Computed values

Formula, Symmetry, Method, Magnetic moment per atom [μB per atom]
MgScAlO4, C2/m, r²SCAN+rVV10, 0.00